First-principles data

- SrMg₅In₂ (Immm): HSE06 theoretical band-gap energy 0.00 eV
- Mg₂ScPd (F4̄3m), (110) facet, film thickness 9.4 Å: LDA theoretical band-gap energy 0.00 eV